At the HSE06 hybrid DFT level, the point defect Ti_Cu in 3R-copper aluminum oxide (1 in 13) shows a computed largest spacing between adjacent energy levels near the Fermi level of 1.439 eV, a computed gap between the highest occupied and lowest unoccupied levels of 1.323 eV and a total spin moment per cell of 3 μB.
According to r2SCAN+rVV10, PbCdBr2I2 in P-1 has a computed electronic band gap of 2.88 eV.